First-principles data

With r2SCAN on r2SCAN+rVV10 geometries, we obtain for a surface Si atom (bonded to 3 N, and to C of the adsorbate; 0.2 Å below the adsorbate-free surface's top heavy atom; one of 2 alike) beside reacted Pt(MeCp)Me3 (split into C9H15Pt (on N and Si) and H (on N)) on clean β-Si₃N₄(0001) surface (adsorbate coverage of 0.67 per nm²) (remark: the surface is metastable, as it has a lower form; other products may be lower) a ground-state Bader charge of Si of 3.01 e, a Bader charge of Si with the core hole (hole charge included) of 2.74 e and a difference between the highest and lowest initial-state Si 2p3/2 shifts of like atoms of 0.19 eV.

Calculations on a Si atom (bonded to 2 C and 2 Cl, and to O of the surface) of intact adsorbed SiMe2Cl2 on OH-terminated amorphous HfO₂ (6.7 OH nm⁻²) (adsorbate coverage of 0.84 per nm²) with r2SCAN on r2SCAN+rVV10 geometries (remark: one small patch, and a learned potential made the glass; at best metastable, as a reacted form is lower; a bond of the surface opens) yield a ground-state Bader charge of Si of 2.85 e, a Bader charge of Si with the core hole (hole charge included) of 2.10 e and a core-hole-induced increase in the adsorbate's Bader electron count (overestimates CT) of 0.28.

With r2SCAN on r2SCAN+rVV10 geometries, we obtain for a surface Si atom (bonded to H and 2 Si, and to C of the adsorbate; 1.6 Å below the adsorbate-free surface's top heavy atom) beside reacted CO2 (inserted into a surface Si-Si bond) on Si(100)-2×1 surface saturated with H–Si–Si–NH₂ dimers, all oriented the same way within a row (adsorbate coverage of 0.85 per nm²) (remark: other products may be lower) a ground-state Bader charge of Si of 1.08 e and a Bader charge of Si with the core hole (hole charge included) of 0.01 e.